First-principles data

According to DFT-PBEsol, NaCl-type strontium oxide ((001) biaxial strain, ε<sub>∥</sub> = +2.25%, ε<sub>⊥</sub> = 0) has a calculated bandgap of 3.13 eV. Measurements on unstrained SrO (NaCl type, Fm-3m) find a band gap of 6.0 eV (approximate).

According to GW (G₀W₀@PBE), RuSe2 in Pa-3 (remark: doubtful: the gap is so narrow that the bands may be crossed or inverted) has a calculated bandgap of 0.03 eV. Experiment gives it a band gap of 0.9 eV.

At the HSE06@PBE level, rhombohedral AsBGaSb in R3m shows a calculated bandgap of 1.20 eV.

At the DFT (LDA) level, cadmium telluride (CdTe) ((001) biaxial strain, ε<sub>∥</sub> = +1.5%, ε<sub>⊥</sub> = 0) shows a calculated bandgap of 0.48 eV. As measured, unstrained CdTe (F-43m) has a band gap of 1.56 eV (0 K).

According to GW (G₀W₀@PBEsol), layered LiO<sub>2</sub>Rh (-3% (0001) biaxial strain) has a calculated bandgap of 2.63 eV.

According to PBE+rVV10L, trigonal AlCuTi<sub>2</sub> in P3m1 has a calculated bandgap of 0.00 eV.

At the HSE06@PBE level, alpha-calcium fluoride (16 GPa) shows a calculated bandgap of 10.41 eV. Experimentally, CaF2 (Fm-3m) at ambient pressure has a band gap of 12.0 eV (298 K).

According to DFT (LDA), tetragonal AgLaPb<sub>2</sub> in P4/nmm (constrained to the LaAgSb<sub>2</sub> lattice) has a calculated bandgap of 0.00 eV.

At the PBE+D3 level, tetragonal ordered RbI<sub>0.5</sub>Cl<sub>0.5</sub> in P4/mmm shows a calculated bandgap of 4.08 eV.

According to DFT-r2SCAN, perovskite potassium vanadium trifluoride (remark: not the ground state) has a calculated bandgap of 1.58 eV.

At the HSE06@PBE level, antifluorite lithium selenide (1.5 GPa) shows a calculated bandgap of 3.75 eV.

According to revPBE, B3 zinc oxide has a calculated bandgap of 0.65 eV. When it is measured, the band gap is 3.27 eV (zinc blende).